First-principles data

| Compound | Space group | Functional | Density of states within about 0.2 eV of the Fermi level [states/eV per atom] |
|---|---|---|---|
| BaPd$_2$Zn$_5$ | Immm, no. 71 | GGA-PBEsol | 0.440 |